DFT results

formula, case, method, remark, ε_vert(-1→0) − E_VBM(GaAs) [eV], reorganisation energy released in charge state 0 after vertical charge transition from -1 [eV], mass-weighted distortion ΔQ (0/-1) [amu^½ Å]
near-interfacial oxygen vacancy in the HfO2/GaAs(110) system, "4.2 Å into the amorphous HfO2 from interface 1, the upper (110) face of GaAs against HfO2, at a site bonded to 4 Hf", HSE, one site in one model; one charge is only metastable; the glass itself may hold the carrier; includes a wider rearrangement of the stack; this method missed its lab check, 0.64, 0.78, 3.9